DFT results

1. monoclinic Ga4TiO8 (C2/m), T = 300 K: DFT (r2SCAN) lattice thermal conductivity 9.6 W/(m K), isotopically pure lattice thermal conductivity 9.7 W/(m K), lattice thermal conductivity in 100 nm grains 6.8 W/(m K), lattice thermal diffusivity 3.5 mm²/s, isochoric heat capacity 2.72 MJ/(m³ K), heat capacity weighted anharmonic linewidth percent of frequency 2.3
2. tetragonal Cu2ZnSiSe4 (I-42m), holes: HSE06 + spin-orbit coupling highest power factor over relaxation time (300 K) 12 ×10¹⁰ W/(m K² s), highest power factor over relaxation time (600 K) 42 ×10¹⁰ W/(m K² s), highest power factor over relaxation time (900 K) 75 ×10¹⁰ W/(m K² s)
3. BaTaF7 (P21/m): DFT (r2SCAN) rms displacement along one axis at 298 K (Ba) 0.100 Å, rms displacement along one axis at 298 K (Ta) 0.091 Å, rms displacement along one axis at 298 K (F) 0.147 Å
4. monoclinic Cu3POSe3 (Cm), electrons: HSE06 + spin-orbit coupling highest power factor over relaxation time (300 K) 8.8 ×10¹⁰ W/(m K² s), highest power factor over relaxation time (600 K) 27 ×10¹⁰ W/(m K² s), highest power factor over relaxation time (900 K) 44 ×10¹⁰ W/(m K² s)
5. orthorhombic BaCaZnP2 (Cmc2_1), T = 600 K: r2SCAN+rVV10 frequency below which heat is carried in 100 nm grains (50%) 51 cm-1, frequency below which heat is carried in 100 nm grains (90%) 178 cm-1
6. cubic Ni7Si (Fm-3m), Si 2p core level, reference: silicon, in space group 227: DFT (r2SCAN) binding energy from the Fermi level 99.61 eV, binding energy shift 0.82 eV, initial state part of the shift 0.99 eV, screening part of the shift -0.17 eV
7. orthorhombic SrPd2Al (Pmmn): DFT (r2SCAN) plasma energy (a) 5.7 eV, plasma energy (b) 5.1 eV, plasma energy (c) 2.3 eV
8. hexagonal CdSe (P6_3mc), holes: r2SCAN + spin-orbit coupling (remark: The undoped crystal's own electrons and holes change the coefficient by 10 μV/K or more up to 10¹⁸ per cm³ at 900 K, and the second set's often at heavier doping and lower temperature too. Those values hang on the gap, and on giving electrons and holes the same relaxation time. r2SCAN usually makes a gap too narrow. HSE06 gives these bands a gap of 1.43 eV) Seebeck coefficient at 900 K (doping 1e+18 per cm³) 627 μV/K, Seebeck coefficient at 900 K (doping 1e+19 per cm³) 462 μV/K, Seebeck coefficient at 900 K (doping 1e+20 per cm³) 269 μV/K, Seebeck coefficient at 900 K (doping 1e+21 per cm³) 118 μV/K
9. hexagonal Hf2Se (P6_3/mmc): DFT (r2SCAN) plasma energy 2.2 eV, root mean square Fermi speed 0.33 ×10⁶ m/s, coupling weighted logarithmic mean phonon energy 12 meV, coupling weighted root mean square phonon energy 14 meV, lambda times mean square phonon energy 51 meV², phonon energy below which half of lambda lies 12 meV
10. orthorhombic LiBaGe2 (Pnma): DFT (r2SCAN) superconducting temperature at other mu star (0.10) 0.00 K, superconducting temperature at other mu star (0.16) 0.00 K
11. cubic Sc2V2O7 (Fd-3m): r2SCAN+U volume 10.3 Å³/atom
12. rhombohedral RbClO3 (R3m): DFT (r2SCAN) non-polar reference's energy above the crystal 1108 meV/atom
13. rhombohedral NaGaO2 (R-3m), T = 300 K: DFT (r2SCAN) lattice thermal conductivity 12 W/(m K), isotopically pure lattice thermal conductivity 13 W/(m K), lattice thermal conductivity in 100 nm grains 9.0 W/(m K), lattice thermal diffusivity 3.9 mm²/s, isochoric heat capacity 3.21 MJ/(m³ K), heat capacity weighted anharmonic linewidth percent of frequency 2.3
14. LiRh2Si2 (P4/mbm), holes: HSE06 + spin-orbit coupling Seebeck coefficient at 600 K (doping 1e+18 per cm³) 2 μV/K, Seebeck coefficient at 600 K (doping 1e+19 per cm³) 2 μV/K, Seebeck coefficient at 600 K (doping 1e+20 per cm³) 2 μV/K, Seebeck coefficient at 600 K (doping 1e+21 per cm³) 4 μV/K
15. double perovskite NaLa2RuO6, T = 300 K: DFT (r2SCAN) median free path (heat carriers) 41 nm, median speed (heat carriers) 2.8 km/s, median lifetime (heat carriers) 11 ps
16. monoclinic CdAl4O7 (C2/c): DFT (r2SCAN) rms displacement at 298 K (Cd, a) 0.087 Å, rms displacement at 298 K (Cd, b) 0.078 Å, rms displacement at 298 K (Cd, c) 0.079 Å, rms displacement at 298 K (Al, a) 0.072 Å, rms displacement at 298 K (Al, b) 0.070 Å, rms displacement at 298 K (Al, c) 0.070 Å